formula & space group & system & functional & result \\
\hline
monoclinic GaGeSe & C2/m, no. 12 & - & DD-RSH-CAM & computed energy gap 1.25 eV \\
tetragonal Pd5ZnP & P4/mmm, no. 123 & neutral native Pd interstitial, 28-atom cell & r²SCAN & DOS near E_F (about ±0.4 eV) 0.374 states/eV per atom \\